Compound, Space group, Case, Method, Remark, Result
surface reaction HCOOH(ads) + F(ads) → HCOO(ads) + HF(ads) on Mo(110) bearing 10.7 preadsorbed F per nm², -, simulation cell of 1.12 nm² in the surface plane, rev-vdW-DF2, "this method missed its lab check on clean surfaces' barriers; the layer has a lower arrangement that the search missed; the layer rearranges into a higher form than its reference, and a lower one may exist", "transition-state destabilization relative to the clean surface, both energies referenced to the gas (positive = less stable) 0.64 eV"
"Si(100)-(2×1), with one Cl on each dimer atom", -, "reaction Cl* + Si2H6 → H* + SiH2(SiH3)Cl, 1.18 nm² cell, gas at 10 Pa", transition-state theory on rev-vdW-DF2//r2SCAN+rVV10, "this method missed its lab check on sticking probabilities; a lower, reacted state exists", "log10 of the site-normalized net reaction rate in s⁻¹ at 150 °C, with competing channels neglected -14.8; log10 of the site-normalized net reaction rate in s⁻¹ at 250 °C, with competing channels neglected -11.9; log10 of the site-normalized net reaction rate in s⁻¹ at 350 °C, with competing channels neglected -9.9; log10 of the site-normalized net reaction rate in s⁻¹ at 450 °C, with competing channels neglected -8.4"
NbSi2, No. 180, W substituting for Nb, PBEsol + defect scattering theory, not checked against measurements, "average residual resistivity per at.% over crystal directions, dilute limit 9.61 μΩ cm per at.%"
TiAl, No. 123, -, r2SCAN, -, bulk N(EF) 0.778 states/(eV atom)